DFT results

Calculations on hexagonal AlN3Nb4 in P63/mmc with DFT-r2SCAN yield an electronic density of states near the Fermi level (within about 0.4 eV) of 0.421 states/eV per atom.